Calculated properties

compound & symmetry & functional & formation energy [eV per atom] \\
\hline
KHgTlTe & F-43m, no. 216 & PET-MAD-S 1.6 (machine-learned potential) & -0.59 \\
Ba$_4$As$_2$S & Fd-3m, no. 227 & PBEsol+D3(BJ) & -1.37 \\